Calculated properties

[PBE] Li9Ge4 in P63/mmc, uniaxially strained by +1.2% along [0001]: lattice parameter a = 4.477 Å, c-axis length = 24.08 Å, ρ_calc = 2.804 g/cm³, mean nearest-neighbor separation = 2.624 Å, shortest Ge nearest-neighbour distance = 2.429 Å, longest Ge–neighbour distance in the first coordination sphere = 3.194 Å; vs measured: unstrained Li9Ge4 (Cmcm): density = 2.62 g/cm³ (directly measured, not X-ray density)
[PBE] FeCoSn2 in P6/mmm, +3.6% biaxial strain in (0001), no Poisson relaxation: mean nearest-neighbor separation = 2.675 Å, shortest Fe nearest-neighbour distance = 2.738 Å, longest Fe–neighbour distance in the first coordination sphere = 2.753 Å
[r²SCAN] CdCl2-type NiCl2 in R-3m: largest local spin magnetic moment μ_spin = 1.562 μ_B; vs measured: ordered moment = 2.11 μB (CdCl2 type, for Ni)
[PBE+SOC] molybdenum diselenide, isolated sheet, lattice fixed to that of MoS2: electron affinity (EA) = 3.77 eV
[r²SCAN] LiAlSbNbO6 in Pm (remark: doubtful): reciprocal of the direction-averaged inverse hole effective mass = 2.048 m₀
[rigid-ion Morse (force field)] zirconium germanate in P4/nbm: Hill-averaged shear modulus GH = 94.49 GPa, E_VRH = 253.0 GPa, Hill-averaged Poisson ratio = 0.339, longitudinal wave velocity of the polycrystalline aggregate = 7.990 km s⁻¹, transverse wave speed cT in a polycrystalline solid = 3.944 km s⁻¹, Debye characteristic temperature from elastic data = 604.3 K
[vdW-DF2] Ni3Pb2S2 in R-3m, -1% (0001) biaxial strain: strain-induced change in total energy = 1.176 meV/atom, direction-averaged in-plane stress σip (positive for tension) = -0.961 GPa
[PBEsol] La2WO6 in I-42m (remark: doubtful): me* = 3.57 m₀
[PBEsol] AlYO3 in P3m1, pressure: 4 GPa: (V − V0)/V0 = -4.248 %
[PBEsol] ZrTi2Ni2Si3 in Pm: ρ_calc = 5.657 g/cm³, mean nearest-neighbor separation = 2.374 Å, lattice parameter a = 4.622 Å, unit-cell edge length b = 3.678 Å, c-axis length = 6.732 Å, lattice angle β of the conventional cell = 94.75 degrees
[LDA] Hf3Pt in P63/mmc: D(E) averaged from about 0.2 eV below to about 0.2 eV above EF = 1.048 states/eV per atom
[WC] TiSiC2 in P63mc: calculated smallest direct gap = 1.172 eV
[PBEsol] CuNi3Sn2Bi in Cm, uniaxial ε_[001] = +2%, ε⊥ = 0: calculated band gap = 0.00 eV
[PBE] tantala in Cmmm, uniaxially strained by +4.5% along [001]: longest Ta–neighbour distance in the first coordination sphere = 2.219 Å, mean strain normal to the load axis = -0.265 %
[MACE-MPA-0 (machine-learned potential)] NaCl-type hafnium carbide: ΔHf = -1.03 eV per atom; vs measured: formation enthalpy = -225.9 kJ/mol, or -1.171 eV/atom (cubic, 298 K)
[PBEsol] NaHF2 in R-3m, -3.6% uniaxial strain along [0001]: εs = 4.1